Computed values

Si$_{0.74}$Al$_{0.26}$O$_{0.99}$N$_{0.58}$ glass | r2SCAN+rVV10 (remark: a learned potential made the glass) | dens.: 2.853 g/cc | elastic modulus: 147 GPa | average number of nearest neighbors per cation: 4.08 | average distance between bonded atoms: 1.721 Å | formation energy: -2.24 eV per atom
amorphous Zr69Si26Hf5 oxide | r2SCAN+rVV10 (remark: a learned potential made the glass) | dens.: 4.811 g/cc | elastic modulus: 116 GPa | average number of nearest neighbors per cation: 5.82 | average distance between bonded atoms: 2.047 Å | formation energy: -3.45 eV per atom